First-principles data

Compound; Space group; System; Functional; Result; experimental value
hafnium(IV) telluride (HfTe2); I-42d; -; M06-HF; calculated E_g^dir 6.446 eV; -
SrPtGe3; I4mm; -4.5% biaxial strain in the (001) plane; GGA-PBEsol; "N(E) within ~0.2 eV of E_F 0.249 states/eV per atom; strain energy E_s 33.55 meV/atom; average in-plane stress (tensile positive) -6.375 GPa"; -
mercury(I) azide (HgN3); P21/c; at a pressure of 1 GPa; B1WC; calculated E_g 3.38 eV; -
lead tin sulfide (PbSnS3); Pm-3m; at a pressure of 12 GPa; r²SCAN; "cell parameter a 4.757 Å; calculated density 6.510 g/cc; average distance from each atom to its closest neighbor 2.576 Å; ⟨d_NN⟩ (Pb site, 12-fold coordination) 3.364 Å"; PbSnS3 (orthorhombic, Pnma) at ambient pressure: density = 6.01 g/cm³ (calculated from X-ray cell)